| formula | case | theory | remark | result |
|---|---|---|---|---|
| Si(100)-(2×1), with one H on each dimer atom | band of the antisymmetric C-H stretch of CH3 bonded to N (the higher in wavenumber of 2 such; 3 modes per cell) at the reacting site after the step Si-H* + HfCp(NMe2)3 → Si-Hf(C5H5)(NMe2)2* + HNMe2, 1.2 nm² cell | rev-vdW-DF2 | the product may have lower forms | average length of the stretching bonds 1.102 Å |
| hydroxylated (010) surface of β-Ga2O3 with terminal and bridging OH densities of 5.8 and 5.8 nm⁻² respectively | band of the O-H stretch of hydrogen-bonded OH bonded to two Ga (the 3rd highest in wavenumber of 4 such; 2 modes per cell), in-plane cell area of 1.4 nm² | DFT-PBEsol | - | average length of the stretching bonds 1.015 Å |
| α-quartz SiO2(0001) with 9.7 F per nm² | band of the Si-F stretch of F bonded to Si (the lower in wavenumber of 2 such; one mode per cell), in-plane cell area of 1.4 nm² | DFT-PBEsol | - | average length of the stretching bonds 1.583 Å |
| 4H-SiC(0001) slab with one OH adsorbed on every first-layer Si atom | band of the Si-O stretch of OH bonded to Si (mixed with the motion of the slab's own bonds; 2 modes per cell) at the reacting site before the step O-H* + SiMe3(NMe2) → O-SiMe3* + HNMe2, in-plane cell area of 1.0 nm² | rev-vdW-DF2 | an idealized termination | average length of the stretching bonds 1.670 Å |
| (0001) surface of β-Si3N4 bearing 6.0 NH2 and 6.0 NH per square nanometer | band of the N-H stretch of hydrogen-bonded NH2 bonded to two Si (the higher in wavenumber of 2 such; one mode per cell) at the reacting site before the step N-MoCl4* + NH3 → N-MoCl3(NH2)* + HCl (earlier: MoCl5 binds at N-H and loses Cl as HCl; one surface proton had also moved), in-plane cell area of 1.5 nm² | DFT-PBEsol | - | average length of the stretching bonds 1.052 Å |
| (111)-oriented diamond with hydrogen termination (one H per topmost C) | band of the antisymmetric Si-C stretch of CH3 bonded to Si (mixed with the rock of CH3 bonded to Si; 2 modes per cell) at the reacting site after the step C-H* + SiMe3(NMe2) → C-SiMe3* + HNMe2, in-plane cell area of 0.9 nm² | DFT-PBEsol | the product may have lower forms | average length of the stretching bonds 1.902 Å |
| hydroxylated m-HfO2(-111) (2.3 terminal OH and 2.3 μ-OH per nm²) | band of the antisymmetric C-H stretch of CH3 bonded to O (6 modes per cell) at the reacting site after the step O-H* + Hf(OMe)4 → O-Hf(OMe)3* + MeOH, in-plane cell area of 1.3 nm² | rev-vdW-DF2 | the product may have lower forms | average length of the stretching bonds 1.103 Å |
| hydroxylated rutile SnO2(110), with 4.7 terminal OH and 4.7 bridging OH per nm² | band of the O-H stretch of hydrogen-bonded OH bonded to two Sn (6 modes per cell), 1.3 nm² cell | DFT-PBEsol | - | average length of the stretching bonds 1.045 Å |
| otherwise clean GaN(10-10) | band of the Ga-H stretch of GaH bonded to three N (one mode per cell) at the reacting site before the step H* + H* → H2(g) (at two bonded surface atoms (Ga-H and N-H)), in-plane cell area of 1.3 nm² | rev-vdW-DF2 | - | average length of the stretching bonds 1.557 Å |
| hydroxylated α-Al2O3(0001), with 15.3 bridging OH per nm² | band of the O-H stretch of OH bonded to two Al (the lower in wavenumber of 2 such; one mode per cell) at the reacting site before the step O-H* + SiMe3Cl → O-SiMe3* + HCl, 1.4 nm² cell | DFT-PBEsol | - | average length of the stretching bonds 0.973 Å |
| clean Ru(0001) | band of the antisymmetric Ru-N stretch of NH2 bonded to two Ru (one mode per cell) at the reacting site after the step NH3 → NH2* + H* (NH3 dissociates at a bond to H), in-plane cell area of 1.0 nm² | r2SCAN+rVV10 | the product may have lower forms | average length of the stretching bonds 2.107 Å; Cartesian harmonic force constant k coupling the two atoms along their bond 7.3 eV/Å² |
| Ge(100)-2×1 saturated with one OH and one H per dimer (OH groups aligned on one side of the row) | band of the Ge-O stretch of OH bonded to Ge (2 modes per cell) at the reacting site before the step O-H* + Hf(NMe2)4 → O-Hf(NMe2)3* + HNMe2, in-plane cell area of 1.3 nm² | rev-vdW-DF2 | - | average length of the stretching bonds 1.823 Å |
| hydroxylated MgO(111), with 13.1 bridging OH per nm² | band of the O-H stretch of OH bonded to three Mg (12 modes per cell), in-plane cell area of 0.9 nm² | DFT-PBEsol | - | average length of the stretching bonds 0.963 Å |